Ca2Cu2Sn (space group C2/c); MACE-MPA-0 (machine-learned potential); shear modulus (Hill average): 22.21 GPa; Young's modulus (Hill average): 56.69 GPa; Poisson's ratio (Hill average): 0.276; longitudinal speed of sound in a polycrystal: 3.855 km/s; transverse speed of sound in a polycrystal: 2.144 km/s; elastic Debye temperature: 252.2 K
orthorhombic Sc8Sn2SeS5 (space group Immm, No. 71); PET-MAD-S 1.6 (machine-learned potential); shear modulus (Hill average): 45.47 GPa; Young's modulus (Hill average): 114.4 GPa; highest zone-centre vibration of the computed cell: 301.9 cm⁻¹; energy of mixing from Sc4SnSe3 and Sc4SnS3 in the Cmmm structure: 15.20 meV/atom; Poisson's ratio (Hill average): 0.258; longitudinal speed of sound in a polycrystal: 5.670 km/s
monoclinic BaSr2Fe2Si4O14 (space group C2, No. 5); MACE-MPA-0 (machine-learned potential); shear modulus (Hill average): 52.14 GPa; Young's modulus (Hill average): 133.5 GPa; highest zone-centre vibration of the computed cell: 972.2 cm⁻¹; Poisson's ratio (Hill average): 0.280; longitudinal speed of sound in a polycrystal: 6.404 km/s; transverse speed of sound in a polycrystal: 3.541 km/s
CsLaTe2 (space group R3m); SevenNet-0 (machine-learned potential); shear modulus (Hill average): 7.18 GPa; Young's modulus (Hill average): 19.10 GPa; elastic constant C11: 33.04 GPa; elastic constant C12: 16.79 GPa; elastic constant C13: 11.57 GPa; elastic constant C33: 25.66 GPa
tetragonal HfNiGe2 (space group P4/nmm, No. 129); MACE-MPA-0 (machine-learned potential); shear modulus (Hill average): 69.36 GPa; Young's modulus (Hill average): 175.2 GPa; elastic constant C11: 208.9 GPa; elastic constant C12: 81.97 GPa; elastic constant C13: 96.53 GPa; elastic constant C33: 151.3 GPa
tetragonal Hf5ScRu4Ga2 (space group I4/mmm, No. 139); PET-OMAD-S (machine-learned potential); shear modulus (Hill average): 68.31 GPa; Young's modulus (Hill average): 178.8 GPa; highest zone-centre vibration of the computed cell: 267.2 cm⁻¹; energy of mixing from Sc3Ru2Ga and Hf3Ru2Ga in the P4/mmm structure: -10.74 meV/atom; Poisson's ratio (Hill average): 0.309; longitudinal speed of sound in a polycrystal: 4.514 km/s
monoclinic KGaSe2 (space group C2/c, No. 15); PET-OMat-S (machine-learned potential); shear modulus (Hill average): 7.23 GPa; Young's modulus (Hill average): 18.39 GPa; Poisson's ratio (Hill average): 0.272; longitudinal speed of sound in a polycrystal: 2.571 km/s; transverse speed of sound in a polycrystal: 1.439 km/s; elastic Debye temperature: 150.6 K
triclinic Ca4GeTe3S2 (space group P1, No. 1); PET-OMAD-S (machine-learned potential); shear modulus (Hill average): 26.95 GPa; Young's modulus (Hill average): 66.65 GPa; highest zone-centre vibration of the computed cell: 239.2 cm⁻¹; energy of mixing from Ca4GeS5 and Ca4GeTe5 in the I4 structure: 49.71 meV/atom; Poisson's ratio (Hill average): 0.236; longitudinal speed of sound in a polycrystal: 4.344 km/s